Task: estimate the DFT-r2SCAN result for a substitutional Fe impurity at the vanadium site (Fe_{V}) in pyrochlore V2Y2O7 (1 in 8).
Answer: ΔE_sub 3.10 eV

Task: estimate the DFT-HSE06 result for the (010) surface of Au7Ag5 in C2/m (13.0 Å film).
Answer: average DOS within approximately ±0.2 eV of the Fermi level 0.225 states/eV per atom

Q: What does DFT-r2SCAN give for a substitutional In impurity at the Ga site (In_{Ga}) in GaIr5Mg2B2 in P4/mbm (1 in 4) (remark: doubtful)?
A: The average DOS within approximately ±0.4 eV of the Fermi level is 0.270 states/eV per atom.

Task: estimate the DFT-HSE06 result for the (11-20) surface of Ca2Mg2Cu in R-3m (5.2 Å film).
Answer: calculated energy gap 0.00 eV

Task: estimate the DFT-HSE06 result for a substitutional C impurity at the P site (C_{P}) in Co2LaSiP in I4mm (1 in 5).
Answer: average DOS within approximately ±0.4 eV of the Fermi level 0.207 states/eV per atom, spin polarization near the Fermi level 45.70 %, total spin magnetic moment of the cell 14.79 μ_B and maximum atom-resolved spin moment 1.703 μ_B

Q: What does DFT-r2SCAN give for a neutral vacancy on the Y sublattice (V_{Y}) in Zn2AgY3Mg3 in P31m (27-atom cell, from the pure elements)?
A: The E_f is 2.81 eV.

Task: estimate the DFT-PBEsol result for a (0001) thin film of W4Ti3 (about 13 Å thick ({111} on the underlying cubic axes)).
Answer: lattice parameter a 4.473 Å, ⟨d_NN⟩ 2.614 Å and thickness t measured between outermost atomic centres 11.21 Å

Task: estimate the r2SCAN+D3(BJ) result for a neutral Y vacancy (8-fold site) in CaMg5Y4 in P4/mmm (40-atom cell).
Answer: average DOS within approximately ±0.4 eV of the Fermi level 0.939 states/eV per atom